Simulation summary

Formula; Space group; System; Functional; Remark; Result
Li4Na2HgPb; P4/mmm; -; WC; -; electronic DOS in a window of about ±0.2 eV centered on the Fermi energy 0.425 states/eV per atom
FeSbS2Te2; P-6m2, hexagonal; -; PBEsol; -; "electronic DOS in a window of about ±0.2 eV centered on the Fermi energy 0.652 states/eV per atom; near-E_F spin polarization -11.40 %; maximum local spin moment 1.357 Bohr magnetons"
Sn2AsBr; Amm2, orthorhombic; -3% uniaxial strain along [100]; LDA; -; "electronic DOS in a window of about ±0.2 eV centered on the Fermi energy 0.224 states/eV per atom; ⟨v_F⟩ 4.837 10⁵ m/s; strain energy E_s 3.442 meV per atom; axial stress under uniaxial loading (tensile positive) -1.160 GPa"
Hf2Fe4SnC; P4/mmm, tetragonal; on the lattice of Ti2Fe4SnC; RPBE; doubtful; electronic DOS in a window of about ±0.2 eV centered on the Fermi energy 0.208 states/eV per atom
ReMoS2Te2; P3m1, trigonal; +0.8% biaxial strain in the (0001) plane; PBEsol; -; electronic DOS in a window of about ±0.2 eV centered on the Fermi energy 0.444 states/eV per atom
rock-salt ZrN; Fm-3m; +4.5% biaxial strain in the (110) plane, other dimensions held; vdW-DF; -; "electronic DOS in a window of about ±0.2 eV centered on the Fermi energy 0.386 states/eV per atom; ⟨v_F⟩ 8.871 10⁵ m/s; strain energy E_s 77.53 meV per atom; mean in-plane stress (negative in compression) 19.84 GPa"
ZrTaC2; P4/mmm; -; RPBE; -; "electronic DOS in a window of about ±0.2 eV centered on the Fermi energy 0.281 states/eV per atom; ⟨v_F⟩ 7.589 10⁵ m/s"
ScIn3B3; R3m, rhombohedral; -; PBE; -; electronic DOS in a window of about ±0.2 eV centered on the Fermi energy 0.396 states/eV per atom
CoNiCu; Cm, monoclinic; -3% uniaxial strain along [010]; PBEsol; -; "electronic DOS in a window of about ±0.2 eV centered on the Fermi energy 1.079 states/eV per atom; near-E_F spin polarization -68.88 %; maximum local spin moment 1.634 Bohr magnetons; strain energy E_s 8.095 meV per atom; axial stress under uniaxial loading (tensile positive) -8.666 GPa"
rock-salt InSb; -; -; LDA; -; "electronic DOS in a window of about ±0.2 eV centered on the Fermi energy 0.591 states/eV per atom; ⟨v_F⟩ 10.52 10⁵ m/s"
Zn3Au3Si2; Pmmm, orthorhombic; at 8 GPa; PBE; doubtful: the k-mesh, or the interpolation on it, may be too coarse; electronic DOS in a window of about ±0.2 eV centered on the Fermi energy 0.353 states/eV per atom
Mn2Co2N; P4/mmm, tetragonal; +2% biaxial strain in the (110) plane; r²SCAN; -; "electronic DOS in a window of about ±0.2 eV centered on the Fermi energy 0.568 states/eV per atom; near-E_F spin polarization -22.62 %; maximum local spin moment 3.164 Bohr magnetons"
ZrTiWSi6; P2, monoclinic; -1.5% biaxial strain in the (001) plane; LAK; -; electronic DOS in a window of about ±0.2 eV centered on the Fermi energy 0.220 states/eV per atom
NiAs-type AlAs; P63/mmc; -; WC; -; "electronic DOS in a window of about ±0.2 eV centered on the Fermi energy 0.207 states/eV per atom; ⟨v_F⟩ 6.445 10⁵ m/s; energy relative to zinc blende 185.9 meV per atom"
CoAl3; Pm-3m, cubic; -; WC; -; "electronic DOS in a window of about ±0.2 eV centered on the Fermi energy 0.371 states/eV per atom; ⟨v_F⟩ 5.552 10⁵ m/s"
Hf3V2CN4; R3m, rhombohedral; -; TPSS; doubtful; "electronic DOS in a window of about ±0.2 eV centered on the Fermi energy 0.555 states/eV per atom; near-E_F spin polarization 11.89 %; maximum local spin moment 1.219 Bohr magnetons"
rock-salt VH; Fm-3m; -; PBEsol; -; "electronic DOS in a window of about ±0.2 eV centered on the Fermi energy 0.777 states/eV per atom; ⟨v_F⟩ 3.100 10⁵ m/s"
VSSe; -; 2D sheet; PBEsol; doubtful; electronic DOS in a window of about ±0.2 eV centered on the Fermi energy 0.878 states/eV per atom
TiMo2CN2; P-3m1; -; r2SCAN+rVV10; -; electronic DOS in a window of about ±0.2 eV centered on the Fermi energy 0.464 states/eV per atom
NbSeTe; -; 2D sheet, +1% biaxial strain in its plane; PBE; -; electronic DOS in a window of about ±0.2 eV centered on the Fermi energy 0.931 states/eV per atom
BaAl2SnO6; P4/mmm, tetragonal; at 16 GPa; PBEsol; doubtful; electronic DOS in a window of about ±0.2 eV centered on the Fermi energy 0.088 states/eV per atom
ordered Si0.5Ge0.25Sn0.25; P3m1, trigonal; +0.8% biaxial strain in the (11-20) plane; PBEsol; -; "electronic DOS in a window of about ±0.2 eV centered on the Fermi energy 0.212 states/eV per atom; strain energy E_s 1.047 meV per atom; mean in-plane stress (negative in compression) 0.905 GPa"
Ti2PtAg; P4/mmm, tetragonal; -; PBEsol; -; electronic DOS in a window of about ±0.2 eV centered on the Fermi energy 1.230 states/eV per atom
A15 Cr3Si; -; at 4 GPa; optB88-vdW; -; electronic DOS in a window of about ±0.2 eV centered on the Fermi energy 0.700 states/eV per atom